Computed values

amorphous indium gallium zinc oxide with an atomic ratio of In:Ga:Zn = 3:1:1, In atom (bonded to 6 O; to 5 O without the defect; 2.74 Å from the defect) at interstitial H (charge -1; as a hydroxyl; nearest metals In at 2.7 Å, In at 2.7 Å, In at 3.0 Å, In at 3.3 Å and In at 3.5 Å) / r2SCAN (remark: not checked against measurements; a learned potential made the glass; it may ionize in a larger cell; metals trap two of the electrons, and in HSE06 such forms are almost never as stable as charge +1; without the cell's charged background, about 0.2 eV higher per unit of positive charge; with the core hole its sign may differ) / In 1s BE shift (initial state only) vs. mean In BE of the defect-free film 0.03 eV / In 1s binding energy shift in the initial-state approximation, relative to the same atom without the defect -0.15 eV
amorphous InGaO_x (In/Ga = 1/2), Ga atom (bonded to 5 O; 3.31 Å from the defect) at an O vacancy holding one H (charge +1; as H on metal; the missing O was bonded to 1 In and 3 Ga; nearest metals Ga at 2.1 Å, Ga at 2.1 Å, In at 2.2 Å, Ga at 2.4 Å and Ga at 3.2 Å) / r2SCAN (remark: not checked against measurements; a learned potential made the glass; without the cell's charged background, about 0.2 eV higher per unit of positive charge; with the core hole its sign may differ) / Ga 1s BE shift (initial state only) vs. mean Ga BE of the defect-free film -0.04 eV / Ga 1s binding energy shift in the initial-state approximation, relative to the same atom without the defect 0.07 eV
bare TiN(100), bis(tert-butylimido)bis(dimethylamido)molybdenum adsorbed, 1.78 nm² cell / RPBE//r2SCAN+rVV10 (remark: not checked against measurements) / molecular ΔE_ads (negative for binding) 0.49 eV
monoclinic hafnium dioxide, Al replacing Hf (AlHf), charge state +1 / HSE06 (remark: rough, as a distortion around the defect is nearly unstable) / on-site force constant of Al along the softest direction 11.4 eV/Å² / middle eigenvalue of the on-site force-constant matrix of Al 21.0 eV/Å² / Al self-force constant along the stiffest principal axis 24.3 eV/Å²
CuPSr (P6_3/mmc, hexagonal), cell and coordinates from the r²SCAN meta-GGA / r2SCAN with spin–orbit coupling + Boltzmann transport with a constant mean free path (remark: the same calculation in r2SCAN missed its lab check; its Fermi surface is small, so slight doping could change this greatly; it has a gap, or nearly one, in some functional, so may be no metal; the mean Hall coefficient's sign depends on the scattering that is assumed; so anisotropic that a polycrystal's value can lie far from the mean) / normal Hall coefficient at 295 K (low field along a, negative for n-type conduction) -80.8 ×10⁻¹⁰ m³/C / R_H (ordinary, B → 0, B ∥ c, T = 295 K, negative if electron-like) 105 ×10⁻¹⁰ m³/C / ordinary Hall effect (OHE) coefficient averaged over orientations at 295 K (weak field, negative for electrons) -19.0 ×10⁻¹⁰ m³/C
CCHCHCCHCHC adsorbed on Rh(211) / RPBE//rev-vdW-DF2 (remark: the same calculation in rev-vdW-DF2 missed its lab check) / formation energy ΔE_f with respect to gaseous CH4 and H2 8.62 eV
otherwise bare GaAs(110), reaction CH3* + H* → CH4(g) (recombinative desorption) at two bonded surface atoms (Ga-CH3 and As-H), 1.35 nm² slab cell / ωB97M-V//r2SCAN+rVV10 (remark: r2SCAN+rVV10 missed its lab check on barriers; a higher saddle may lie on the way) / E_a 1.81 eV / activation energy of the reverse reaction starting from the adsorbed products 2.12 eV
elementary step MoOF4* + B* → MoOF3* + BF* on Mo(110) / rev-vdW-DF2 (remark: this method puts whole depositions too far uphill) / ΔE_r (each adsorbed species calculated separately) -0.96 eV
ZrO2 in the monoclinic P21/c phase, lattice-matched to the polar phase's (111) plane under +2% biaxial strain, in its own preferred orientation by energy / PBEsol (remark: not checked against measurements) / smallest pseudocubic lattice constant 4.957 Å / intermediate edge length of the pseudocubic cell 5.118 Å / largest pseudocubic lattice parameter 5.334 Å
the gas-phase abstraction SiH4 + O → SiH3 + OH / ωB97M-V//ωB97X-D3(BJ) (remark: a structure keeps a stray imaginary mode) / Eckart tunnelling correction κ for the highest-energy TS at 100 °C 1.2 / Eckart tunnelling correction κ for the highest-energy TS at 200 °C 1.1 / Eckart tunnelling correction κ for the highest-energy TS at 300 °C 1.1 / Eckart tunnelling correction κ for the highest-energy TS at 400 °C 1.1
free-standing (111) slab of polar orthorhombic (Pca21) Hf0.5Zr0.5O2 with 5 cation layers, polarization along the c axis, alternating Hf/Zr layers, OH⁻ added to the positive side and H⁺ to the negative side, 2 of each per 45 Å² surface cell / r2SCAN+rVV10 (remark: not checked against measurements; it may have no barrier to the lower form; only metastable) / fraction of the bulk polar displacement present at the slab centre, along the bulk polar direction 192 % / magnitude of the in-plane cation–anion polar displacement at the film center 0.450 Å / polar displacement of cations relative to anions at the film center, toward the positive surface 0.322 Å
amorphous form of Ga2O3, O atom (bonded to 3 Ga; 3.17 Å from the defect) at interstitial H (charge -1; as a hydroxyl; nearest metals Ga at 2.4 Å, Ga at 2.7 Å, Ga at 3.6 Å, Ga at 3.7 Å and Ga at 3.7 Å) / LAK on r2SCAN geometries (remark: such values missed their lab check; a learned potential made the glass; metals trap two of the electrons, and in HSE06 such forms are almost never as stable as charge +1) / ¹⁷O quadrupolar coupling constant C_Q 4.93 MHz
amorphous In-Ga-Zn oxide (In:Ga:Zn = 1:3:6), O atom (bonded to 2 Ga and 1 Zn; 3.56 Å from the defect) at interstitial H (charge -1; as H on metal; nearest metals Ga at 1.6 Å, Zn at 1.9 Å, Zn at 2.6 Å, Ga at 2.7 Å and Ga at 3.1 Å) / r2SCAN (remark: not checked against measurements; a learned potential made the glass; usually not the lowest form at this charge; without the cell's charged background, about 0.2 eV higher per unit of positive charge; with the core hole its sign may differ) / O 1s BE shift (initial state only) vs. mean O BE of the defect-free film -0.16 eV / O 1s binding energy shift in the initial-state approximation, relative to the same atom without the defect -0.15 eV
gas-phase dissociation Si(O)Me2⁻ → SiMe2⁻ + O / ωB97M-V//ωB97X-D3(BJ) (remark: not checked against measurements) / ΔE_diss(0 K) 6.45 eV
wurtzite GaN with In on 16.7% of the cation sites, stress-free, one quasi-random Ga40In8N48 cell / r2SCAN+rVV10 (remark: not checked against measurements) / κ_⊥ (static, perpendicular to c, fixed strain) 10.10 / ε_33^S (static) 11.20
C (Fd-3m), Ir on C's site, charge +1, no free-carrier scattering, 1e20 defects/cm³, 300 K, relaxation-time approximation / r2SCAN + T-matrix and Boltzmann transport (remark: this method missed its lab check on dopants that give free carriers) / frequency below which phonons contribute 50% of κ_L 14 THz / phonon mean free path at 50% cumulative thermal conductivity 140 nm
adsorbed AlH(CH2CHCH2) on Al/Rh-terminated RhAl(110) / rev-vdW-DF2 (remark: this method missed its lab check) / formation energy w.r.t. Al(s) + CH4(g) + H2(g) 1.22 eV
IrH(CO)3 + SiH4 → IrH2(SiH3)(CO)3 (gas phase, oxidative addition) / ωB97M-V//ωB97X-D3(BJ) (remark: this method missed its lab check on transition metals' reaction enthalpies) / enthalpy change of the reaction at 298 K -119.5 kJ/mol / ΔG_rxn (100 °C, 1 bar) -64.1 kJ/mol / ΔG_rxn (200 °C, 1 bar) -48.8 kJ/mol / ΔG_rxn (300 °C, 1 bar) -33.7 kJ/mol / ΔG_rxn (400 °C, 1 bar) -18.7 kJ/mol
rutile TiO2, (101) film strained 25% of the way to the lattice of MoO2, space group P1, the ideal rutile cell's axes, single domain at 0 K and fixed strain / r2SCAN+rVV10 with PBEsol's Born charges and ε∞ (remark: this method missed its lab check; its symmetry isn't settled; undoped rutile TiO2 comes out much too soft) / min. principal dielectric constant (static) 215 / principal static dielectric constant ε_2 (ε_1 ≤ ε_2 ≤ ε_3) 277 / largest principal zero-frequency dielectric constant 520
TiC (Fm-3m) / r2SCAN / formation energy -1.03 eV per atom; vs observed: formation enthalpy = -184.5 kJ/mol (298 K)
gaseous TaO2F, name: fluorodioxotantalum / B2GP-PLYP-D3(BJ)//ωB97X-D3(BJ) (remark: not checked against measurements; spin-contaminated) / VIE 11.16 eV
NiPTa (Pnma, orthorhombic), at the r2SCAN equilibrium geometry, lattice constants ordered b < a < c / LAK / specific Sharvin conductance, (001) plane 0.180 ×10¹⁵ S/m² / specific Sharvin conductance, (100) plane 0.171 ×10¹⁵ S/m² / specific Sharvin conductance, (010) plane 0.175 ×10¹⁵ S/m² / specific Sharvin conductance, (110) plane 0.177 ×10¹⁵ S/m² / specific Sharvin conductance, (101) plane 0.182 ×10¹⁵ S/m² / specific Sharvin conductance, (011) plane 0.176 ×10¹⁵ S/m²
product complex of the gas-phase ligand exchange Ru(CH3)Cp(CO)2 + BH3 → RuHCp(CO)2 + BH2CH3, multiplicity: singlet / ωB97M-V//ωB97X-D3(BJ) (remark: not checked against measurements) / H_rel (298 K, separated reactants as zero) -110.5 kJ/mol
the gas-phase insertion BBr3 + SiH2 → BBr2SiH2Br / collision theory for hard spheres 5 Å across (remark: not checked against measurements; no saddle was found, and the real rate may be far lower; may be far slower at low pressure) / upper limit to log₁₀ k at 100 °C (high-pressure limit, k in cm³ molecule⁻¹ s⁻¹) -9.4 / upper limit to log₁₀ k at 200 °C (high-pressure limit, k in cm³ molecule⁻¹ s⁻¹) -9.3 / upper limit to log₁₀ k at 300 °C (high-pressure limit, k in cm³ molecule⁻¹ s⁻¹) -9.3 / upper limit to log₁₀ k at 400 °C (high-pressure limit, k in cm³ molecule⁻¹ s⁻¹) -9.2
(0001)-oriented alpha-quartz SiO2 substrate with 9.7 geminal surface hydroxyls per nm², ordered monolayer of the aminosilane C15H35NOSi (O-H* + R-SiMe2(NMe2) → O-SiMe2R* + HNMe2, R = 11-hydroxyundecyl), coverage 3.25 molecules nm⁻², 2 per surface cell / optB88-vdW on rev-vdW-DF2 geometries (remark: this kind of calculation missed its lab check; such changes were mostly too negative) / work function shift ΔΦ on coating (vacuum-level step, excluding band bending) -0.93 eV
diamond cubic Si (Fd-3m), interstitial B, charge 0, spin 1/2, about Cs symmetry, nucleus: Si with 4 Si at 2.35 to 2.36 Å, 5.61 Å from the atom with the most spin, mean of 2 alike / HSE06 (remark: this charge is never the stable one) / spin-up minus spin-down electron count in the atom's Voronoi cell 0.021 electrons / net s-electron spin within the atom's projector augmented-wave sphere 0.003 electrons / PAW-sphere p spin population of the atom 0.006 electrons
gas-phase reaction GaCl2(NEt2) → GaCl2(NHEt) + C2H4 / CCSD(T)//PBE0-D3(BJ) (remark: not checked against measurements) / one-step enthalpy of the transition state relative to the reactants at 298 K 302.5 kJ/mol
anatase titania (I4_1/amd, tetragonal), Mg interstitial defect (Mg(i)), growth conditions chosen to minimise the dopant's formation energy, Mg chemical potential -2.3 eV referenced to the element / r2SCAN with HSE06 band edges (remark: a lower state may be missing; not checked against measurements) / formation energy at the VBM for charge state +2 -6.14 eV / defect formation enthalpy with the Fermi energy at midgap -2.51 eV
vacant O site near the boundary between non-crystalline Al2O3 and non-crystalline InGaZn4O7, 2.2 Å into the a-InGaZn4O7 from interface 1 / TASK (remark: one site in one model; a metastable level in HSE06; a lower structure may be missing; the same calculation in HSE06 missed its lab check) / (+2/+1) charge transition level above the VBM of amorphous InGaZn4O7 1.20 eV
splitting of Al(CH3O)(CH3)* into Al(CH3)* and CH3O* on the Al3Ta(110) surface with aluminum as the outermost layer / optB88-vdW//rev-vdW-DF2 (remark: the same calculation in rev-vdW-DF2 missed its lab check) / forward activation barrier from the adsorbed reactant 0.77 eV
4H-silicon carbide, native C interstitial (C(i)), 4H polytype, charge +1, spin 1/2, about C1 symmetry, nucleus: C with 1 C at 1.31 Å and 2 Si at 1.83 to 1.84 Å, part of the defect, 1.31 Å from the atom with the most spin / DD-PBE0 on HSE06 geometries / ¹³C isotropic hyperfine parameter a_iso 2.46 MHz / dipolar ¹³C hyperfine coupling constant T (A∥ = a_iso + 2T) 29.6 MHz / spin-up minus spin-down electron count in the atom's Voronoi cell 0.249 electrons
the gas-phase dissociative electron attachment e⁻ + AlH(SMe) → Al(SMe)⁻ + H / PBE0-D3(BJ)//ωB97X-D3(BJ) (remark: not checked against measurements) / thermochemical onset at 0 K 1.36 eV